DFT results

formula	system	method	remark	smallest-magnitude principal value of the ¹¹⁹Sn hyperfine tensor [MHz]	principal ¹¹⁹Sn hyperfine coupling constant of intermediate magnitude [MHz]	largest-magnitude principal value of the ¹¹⁹Sn hyperfine tensor [MHz]
cassiterite (SnO2)	F(O)-V(Sn), charge -2, spin 1/2, about C1 symmetry, nucleus: Sn with 6 O at 1.93 to 2.12 Å, 2.1 Å from the atom with the most spin	HSE06	the isotropic part lacks core polarization	153	154	172